Simulation summary

formula & space group & theory & result \\
\hline
Mn2Ga5 & P4/mbm & DFT-r2SCAN & formation energy per atom -0.15 eV atom⁻¹ \\
Ge(100) on top of RuS2(100) & - & r2SCAN+rVV10 with HSE06 band edges & barrier height for holes going from Ge to RuS2 1.19 eV; barrier height for electrons going from RuS2 to Ge 0.112 eV \\
Mo(110)–HfO2(001) (baddeleyite type) interface & - & r2SCAN+rVV10 & equilibrium interface separation d_eq 1.51 Å \\
P-62m Pt2Ge(10-10) on Fm-3m BaO(100) & - & r2SCAN+rVV10 & smallest cross-interface atomic separation 1.85 Å; interface dipole barrier 2.74 eV \\